Computed values

| crystal | symmetry | functional | remark | volume [Å³/atom] |
|---|---|---|---|---|
| LuPtSi | Fdd2, orthorhombic | DFT-PBEsol | doubtful: it relaxed to a cell whose proportions differ from the given one's by over 8% | 18.9 |
| ZrTiSe₆ | P1̄, triclinic | r²SCAN+D3(BJ) | - | 22.8 |
| Ag₂RuBr₆ | R3̄, rhombohedral | r²SCAN+D3(BJ) | - | 26.1 |
| Mn₄Co₃Ni | Fmm2, orthorhombic | MACE-MPA-0 (machine-learned potential) | - | 10.9 |